Computed values

| Compound | Symmetry | Theory | Result |
|---|---|---|---|
| ScZr2Ti2 | P4/mbm | DFT (r2SCAN) | number of electrons in occupied 3d states per Sc atom 1.7; occupied Sc 3d band center relative to the Fermi level -1.19 eV; number of electrons in occupied 4d states per Zr atom 3.3; occupied Zr 4d band center relative to the Fermi level -1.30 eV; number of electrons in occupied 3d states per Ti atom 2.9; occupied Ti 3d band center relative to the Fermi level -1.17 eV |
| monoclinic Ca$_{2}$Ir$_{2}$Zn$_{3}$Sn | Cm | DFT (r2SCAN) | Ca 3d partial density of states at the Fermi level per eV per Ca atom 0.36; Ir 5d partial density of states at the Fermi level per eV per Ir atom 0.52; Zn 3d partial density of states at the Fermi level per eV per Zn atom 0.013; Sn 5s partial density of states at the Fermi level per eV per Sn atom 0.060; Sn 5p partial density of states at the Fermi level per eV per Sn atom 0.63 |
| orthorhombic Ag$_{2}$Au | Immm | DFT (r2SCAN) | atomic volume 17.4 A^3/atom |
| rhombohedral LaHCl$_{2}$ | R3m | r2SCAN+rVV10 | density-of-states mass of conduction electrons 11 m_0; N$_{c}$ at room temperature 9.2e+20 cm^-3; energy separation between the two lowest conduction bands 0.10 eV; hole effective mass 3.2 m_0; DOS effective mass m*$_{DOS}$ (holes) 11 m_0; N$_{v}$ at room temperature 8.6e+20 cm^-3 |
| TmCuW2O8 | P2/c | DFT (r2SCAN) | number of electrons in occupied 5d states per Tm atom 1.1; occupied Tm 5d band center relative to the valence band maximum -5.89 eV; number of electrons in occupied 3d states per Cu atom 9.7; occupied Cu 3d band center relative to the valence band maximum -0.81 eV; number of electrons in occupied 5d states per W atom 3.1; occupied W 5d band center relative to the valence band maximum -6.69 eV |
| hexagonal Pt$_{2}$Au$_{7}$ | P$\bar{6}$2m | DFT (r2SCAN) | reflectance at a wavelength of 450 nm 53 %; reflectance at a wavelength of 550 nm 59 %; reflectance at a wavelength of 633 nm 62 %; reflectance at a wavelength of 650 nm 62 % |
| tetragonal Ti$_{4}$NiIr$_{3}$ | I4/mmm | DFT (r2SCAN) | absolute value of the spin moment μ$_{S}$ at the Ti site (SOC included) 0.18 Bohr magnetons; absolute value of the spin moment μ$_{S}$ at the Ni site (SOC included) 0.36 Bohr magnetons |
| monoclinic Sr$_{2}$InRhO$_{6}$ | P2$_{1}$/c | DFT (r2SCAN) | elastic stiffness C44 67.3 GPa; elastic stiffness C55 66.9 GPa; elastic stiffness C66 71.6 GPa; elastic stiffness C15 -6.0 GPa; elastic stiffness C25 3.5 GPa; elastic stiffness C35 -0.8 GPa |